Simulation summary

Ga$_{3}$O$_{6}$Sc (R-3), R-3 chemical order, 29% hetero-pairs; PBE; energy relative to the R3 order -3.266 meV/atom
Al$_{3}$GaO$_{6}$ (R-3); PBE+D3 (remark: doubtful: it includes the strain energy of another functional's geometry); energy relative to the R3 order 4.174 meV/atom
Ga3AlO6 (R-3); PBEsol; energy relative to the R3 order 1.451 meV/atom
Ga$_{3}$InO$_{6}$ (R-3), R-3 chemical order, 50% hetero-pairs; GFN1-xTB (tight binding); energy relative to the R3 order 6.552 meV/atom